With revTPSS, we obtain for In3GaP3As (No. 25) a calculated smallest valence-to-conduction band gap at the same k-point of 0.593 eV.

Calculations on an isolated sheet of Sb2Te2Se (strained +4% along both in-plane axes) with PBEsol yield a calculated smallest valence-to-conduction band gap at the same k-point of 0.707 eV.